DFT results

With PBEsol ΔSCF on HSE06 geometries, we obtain for a Si atom (bonded to 1 N at 1.63 Å and 3 O at 1.64 to 1.67 Å; 1.6 Å from the defect's centre; 2.2 Å into the amorphous SiO2 from the interface) at an N dangling bond (backed by two Si) (charge -1; 1.8 Å into the amorphous SiO2 from the interface) in a stack of SiO2/Si(001) system with nitrogen incorporation (remark: atoms' shifts narrowly missed their lab check; one small model of the interface; the frozen core made Si's shifts 12% too large in test molecules; includes this model's interface dipole) a core-level Si 2p binding-energy shift (relative to the mean line inside the Si without the defect) of 1.57 eV, an initial-state part of the Si 2p shift (relative to the mean line inside the Si without the defect) of -0.24 eV and a final-state (screening) part of the Si 2p shift (relative to the mean line inside the Si without the defect) of 1.81 eV.